Calculated properties

RPBE gives C diffusion along the Σ7 (321)[-111] symmetric tilt grain boundary in bcc Mo (remark: the same calculation in r2SCAN missed its lab check) a migration barrier of the interstitial C (along [-111]) of 0.48 eV and a migration barrier of the interstitial C (along [1-45]) of 2.50 eV.
HSE06 (partly with r2SCAN force constants) + T-matrix gives Zn on C's site in 4H-SiC [P63mc] (4H polytype, hexagonal (h) C site, charge -1, 1 unpaired electron) (remark: not checked against measurements; the defect's scattering is probably a little low; a charged defect's resonance can depend on the cell's size; leaves out scattering by the defect's spin or reorientation; rough, as its electronic state depends on the k-points) a lowest resonant phonon-scattering frequency (sharp or broad, from the scattering phase shifts) of 2.8 THz.
PBEsol on HSE06 geometries predicts that the Si–vacancy complex (Si_As–Vac_As) in zinc blende gallium(III) arsenide [#216] (spin-1/2 center with charge -1 and roughly C1 symmetry) (remark: this charge is never the stable one) has a net spin on all the As atoms of 0.36 electrons, a net spin on all the Ga atoms of 0.63 electrons and a net spin on all the Si atoms of 0.00 electrons.
r2SCAN on HSE06 geometries gives the F–Nb complex (F_O–Nb_Hf) in monoclinic hafnium dioxide (charge -1, spin 1/2, on the O site with 3 Hf at a mean 2.08 Å, about C1 symmetry, nucleus: Hf with 6 O at 2.04 to 2.20 Å and 1 F at 2.22 Å, 3.58 Å from the atom with the most spin) (remark: this charge is never the stable one) a net spin on the atom (in its Voronoi cell) of 0.001 electrons.
r2SCAN predicts that an O atom (bonded to 4 In; 2.88 Å from the defect) at interstitial H (charge +1; as a hydroxyl; nearest metals Zn at 2.4 Å, In at 2.6 Å, In at 2.7 Å, In at 2.7 Å and Zn at 3.0 Å) in a-In-Zn-O (cation ratio In:Zn = 2:1) (remark: not checked against measurements; a learned potential made the glass; includes a lasting rearrangement of the glass; without the cell's charged background, about 0.2 eV higher per unit of positive charge; with the core hole its sign may differ) has an initial-state O 1s binding-energy shift (relative to its element's mean in the defect-free film) of -0.15 eV and an initial-state O 1s binding-energy shift (relative to the same atom without the defect) of 0.04 eV.
TASK on r2SCAN geometries gives 3C-SiC (space group F-43m) with 1.56% of the Si atoms replaced by Zn (7.6×10²⁰ cm⁻³) (neutral dopants on a regular lattice, r2SCAN cell of the dopant-free crystal, SOC off) (remark: not checked against measurements; the valence band edge is ill-defined) a calculated mean energy of the second-lowest minority-spin impurity band in the gap (above the valence band edge) of 0.50 eV, a calculated bottom of the second-lowest minority-spin impurity band in the gap (above the valence band edge) of 0.39 eV, a calculated top of the second-lowest minority-spin impurity band in the gap (above the valence band edge) of 0.59 eV, a filling of the second-lowest minority-spin impurity band in the gap of 4 %, a share on Zn of the second-lowest minority-spin impurity band in the gap of 15 % and a share on Zn's neighbors of the second-lowest minority-spin impurity band in the gap of 36 %.
HSE06-D3(BJ)//r2SCAN+rVV10 gives the reaction O-Si(SiCl3)Cl2* + iPrOH → O-Si(SiCl3)Cl(OiPr)* + HCl (co-reactant's ligand exchange; following O-H* + Si2Cl6 → O-Si(SiCl3)Cl2* + HCl; the grafted Si is bonded to one O of the surface; SiCl3 = trichlorosilyl) on α-cristobalite SiO2(101) with 4.9 single silanols per nm² (1.63 nm² cell) (remark: r2SCAN+rVV10 missed its lab check on barriers; a higher saddle may lie on the way) an activation barrier (from the adsorbed state) of 0.65 eV, a transition-state energy (relative to the separated reactants) of -0.22 eV and a reverse barrier (from the adsorbed products) of 0.59 eV.
HISS gives a V_N+O defect near the interface of a pseudomorphic Al0.25Ga0.75N film on GaN(0001) (1.0 Å into the Al0.25Ga0.75N from interface 1, the Ga face, (0001), of GaN against Al0.25Ga0.75N) (remark: one site in one model; not checked against measurements) a binding energy (positive if bound) relative to a free O atom (charge +1 before and after) of 8.14 eV, a binding energy (positive if bound) relative to a free O atom (Fermi level at the VBM of GaN) of 6.33 eV, a binding energy (positive if bound) relative to a free O atom (Fermi level at mid-gap of GaN) of 8.14 eV and a binding energy (positive if bound) relative to a free O atom (Fermi level at the CBM of GaN) of 7.39 eV.
rev-vdW-DF2 gives the CCHCHCC adsorbate on the CoAl(110) slab with mixed Al–Co termination and a pre-existing Al adlayer of 13.2 atoms/nm² (A = 0.91 nm²) (remark: this method missed its lab check on clean surfaces; the clean surface was searched harder than the layer) a change in adsorption energy from the clean surface (positive if weaker) of 0.91 eV.
dielectric-dependent range-separated hybrid r2SCAN gives a single Cs atom adsorbed on a suspended h-BN monolayer (remark: the electrons may not be bound; the conduction band edge is a weakly bound state; such values missed their lab check) a transition level below conduction band (+1/0) of 2.89 eV.
LAK on r2SCAN geometries gives an H atom (neighbours In at 1.91 Å (which has 5 O), In at 2.08 Å (5 O); nearest O at 2.65 and 2.69 Å) at an O vacancy holding one H (charge +1; as H on metal; the missing O was bonded to 4 In; nearest metals In at 2.1 Å, In at 2.1 Å, In at 2.4 Å, In at 2.5 Å and In at 3.5 Å) in In2O3 (amorphous) (remark: such values missed their lab check, which had only other elements; a learned potential made the glass) a quadrupole coupling C_Q of ²H of 0.033 MHz and a field-gradient asymmetry η of 0.63.
r2SCAN with a full core hole gives an O atom (of a hydroxyl; neighbours Zn at 2.05 Å (which has 4 O), Ga at 2.08 Å (5 O), Zn at 2.15 Å (4 O); H at 0.978 Å; 0.98 Å from the defect) at interstitial H (charge +1; as a hydroxyl; nearest metals Zn at 2.4 Å, Ga at 2.4 Å, Zn at 2.4 Å, Ga at 2.6 Å and Zn at 3.0 Å) in a-Ga-Zn-O (cation ratio Ga:Zn = 1:1) (remark: such values missed their lab check; a learned potential made the glass) a shift of the onset of the O K-edge absorption (relative to the same atom without the defect) of 1.65 eV and a shift of the centroid of the O K-edge absorption (relative to the same atom without the defect) of 0.51 eV.